{"formula": "tetragonal Ba2AgSbO6", "sg": "I4/m", "case": "(100) facet, 8.4 Å thin film", "xc": "HSE06 hybrid DFT", "average nearest-neighbor distance [angstrom]": 2.090, "z_max − z_min of the slab's atomic positions [angstrom]": 7.675, "separation of the closest pair of atoms [angstrom]": 1.878}
{"formula": "Sn3AsTe2", "case": "(110) slab, thickness t ≈ 12 Å (ordered-cell indices), Pb substitution at the outermost Sn sites", "xc": "DFT (PBEsol)", "average nearest-neighbor distance [angstrom]": 2.896, "vertical distance between the top and bottom atoms [angstrom]": 9.634, "separation between a replacement atom and the closest atom in the rest of the thin film [angstrom]": 2.911}
{"formula": "cubic TiW3", "sg": "Fm-3m", "case": "(110) facet, 6.7 Å thin film", "xc": "r2SCAN meta-GGA", "average nearest-neighbor distance [angstrom]": 2.684, "z_max − z_min of the slab's atomic positions [angstrom]": 4.580, "separation of the closest pair of atoms [angstrom]": 2.645}
{"formula": "NbP2", "sg": "C2/m", "case": "(110) surface, 6.0 Å film", "xc": "r2SCAN meta-GGA", "average nearest-neighbor distance [angstrom]": 2.397, "z_max − z_min of the slab's atomic positions [angstrom]": 5.185, "separation of the closest pair of atoms [angstrom]": 2.199}
{"formula": "cubic WRh3", "sg": "Pm-3m", "case": "(311) facet, 10.4 Å thin film", "xc": "r2SCAN meta-GGA", "average nearest-neighbor distance [angstrom]": 2.553, "z_max − z_min of the slab's atomic positions [angstrom]": 9.158, "separation of the closest pair of atoms [angstrom]": 2.404}
{"formula": "monoclinic CeY3S6", "sg": "P2_1/m", "case": "(010) facet, 5.9 Å thin film", "xc": "DFT (PBEsol)", "average nearest-neighbor distance [angstrom]": 2.617, "z_max − z_min of the slab's atomic positions [angstrom]": 6.293, "separation of the closest pair of atoms [angstrom]": 2.506}
{"formula": "orthorhombic AuAg", "sg": "Pmma", "case": "(110) facet, 12.2 Å thin film", "xc": "r2SCAN meta-GGA", "average nearest-neighbor distance [angstrom]": 2.830, "z_max − z_min of the slab's atomic positions [angstrom]": 10.91, "separation of the closest pair of atoms [angstrom]": 2.784}
{"formula": "hexagonal Sc6IrAs2", "sg": "P-62m", "case": "(10-10) facet, 12.6 Å thin film", "xc": "r2SCAN meta-GGA", "average nearest-neighbor distance [angstrom]": 2.743, "z_max − z_min of the slab's atomic positions [angstrom]": 11.04, "separation of the closest pair of atoms [angstrom]": 2.604}